DFT results

With DFT-HSE06, we obtain for Hf substituting for Ta in TaCuGa2 (space group P4/mmm) (1 in 8) a N(E) within ~0.4 eV of E_F of 0.175 states/eV per atom.